Simulation summary

crystal & space group & case & functional & remark & result & experimental value \\
\hline
Ta$_3$Re$_7$ & P3m1 & - & DFT (PBEsol) & - & N(E) within ~0.2 eV of E$_F$ 0.921 states/eV per atom & - \\
Co$_7$Ni & Pmm2 & -1.5% biaxial strain in the (001) plane & DFT (PBEsol) & - & magnetization M 1.4 Bohr magnetons per atom & - \\
TiVO$_4$ & P2$_1$/m & -3% biaxial strain in the (100) plane & MACE-MPA-0 (machine-learned potential) & - & average volume per atom 16 Å3/atom & - \\
Y3TiN4 & Pm-3m & - & SCAN & - & N(E) within ~0.2 eV of E$_F$ 0.214 states/eV per atom & - \\
cubic CaTiO3 & Pm-3m & +2% biaxial strain in the (001) plane & DFT (r2SCAN) & - & calculated minimum direct energy gap 2.699 eV & unstrained CaTiO3 (orthorhombic perovskite, Pnma): smallest direct gap = 3.5 eV (Gamma-Gamma, approximate) \\
YNbN2S & P-6m2 & +1% uniaxial strain along [0001] & PBE0@PBE & - & calculated minimum direct energy gap 2.069 eV & - \\
lithium ditungstate & P$\bar{1}$ & -2% biaxial strain in the (001) plane & DFT (r2SCAN) & doubtful & hole effective mass (harmonic mean over directions) 3.648 m0 & - \\
thallous iodide & Fm$\bar{3}$m & +1% biaxial strain in the (001) plane & PET-OMat-S (machine-learned potential) & - & ΔE vs. the undeformed cell 0.941 meV/atom; average of the two in-plane principal stresses (tension taken as positive) 0.324 GPa & - \\
ordered W$_{0.5}$Mo$_{0.5}$Te$_2$ & - & two-dimensional crystal, +2% biaxial strain in its plane & revPBE & doubtful & N(E) within ~0.2 eV of E$_F$ 0.172 states/eV per atom & - \\
BaPdF4 & I4/mcm & - & DFT (PBEsol) & doubtful & hole effective mass (harmonic mean over directions) 5.091 m0 & - \\
Fe$_3$Co$_2$ & I4/mmm & +2.25% biaxial strain in the (001) plane & MEAM (force field) & - & average volume per atom 12 Å3/atom & - \\
ordered GeSe$_{0.375}$Te$_{0.625}$ & Cm & +3% biaxial strain in the (001) plane, other dimensions held & HSE06@PBE & - & calculated band-gap energy 0.5 eV & - \\